With r2SCAN+rVV10, we obtain for a surface In atom (bonded to 3 P, and to C of the adsorbate; level with the adsorbate-free surface's top heavy atom) beside the adsorbed product of the step InMe3 → InMe2* + Me* on clean InP(110) surface (adsorbed at a surface density of 0.68 × 10¹⁴ per cm²) (remark: the product may have lower forms) an In-P bond length (min) of 2.59 Å, a maximum In–P bond length of 2.68 Å and a d(In–C_ads) of 2.17 Å.